{"formula": "rutile SnO₂", "sg": "P4₂/mnm", "case": "biaxially strained by +2% in the (001) plane", "xc": "SCAN", "wavenumber of the lowest-lying optical phonon at the Brillouin zone centre (negative if imaginary) [1/cm]": 144.4}
{"formula": "rhombohedral In₂NSe", "sg": "R-3m", "xc": "PET-OMat-S (machine-learned potential)", "wavenumber of the lowest-lying optical phonon at the Brillouin zone centre (negative if imaginary) [1/cm]": 86.65}
{"formula": "calcite-type ScBO3", "sg": "R-3c", "xc": "CHGNet 0.3.0 (machine-learned potential)", "wavenumber of the lowest-lying optical phonon at the Brillouin zone centre (negative if imaginary) [1/cm]": 141.8}
{"formula": "InGaAl2Se6", "sg": "Cm", "xc": "MACE-MPA-0 (machine-learned potential)", "wavenumber of the lowest-lying optical phonon at the Brillouin zone centre (negative if imaginary) [1/cm]": 37.24}
{"formula": "Al3PAs2", "sg": "I-4m2", "case": "+3.6% uniaxial strain along [001]", "xc": "DFT (PBE)", "wavenumber of the lowest-lying optical phonon at the Brillouin zone centre (negative if imaginary) [1/cm]": 92.65, "average high-frequency dielectric constant": 9.205}
{"formula": "cubic ordered Mg₀.₇₅Zn₀.₂₅O", "sg": "Pm-3m", "case": "+3.6% shear, axes [001] and [110]", "xc": "PET-OMAD-S (machine-learned potential)", "wavenumber of the lowest-lying optical phonon at the Brillouin zone centre (negative if imaginary) [1/cm]": 178.9}
{"formula": "hexagonal Ge₃Hf₃N₈", "sg": "P-6", "xc": "PET-OMat-S (machine-learned potential)", "wavenumber of the lowest-lying optical phonon at the Brillouin zone centre (negative if imaginary) [1/cm]": -134.2}
{"formula": "GeSi2", "sg": "C2/m", "case": "+3% biaxial strain in the (001) plane", "xc": "PET-MAD-S 1.6 (machine-learned potential)", "wavenumber of the lowest-lying optical phonon at the Brillouin zone centre (negative if imaginary) [1/cm]": 115.3}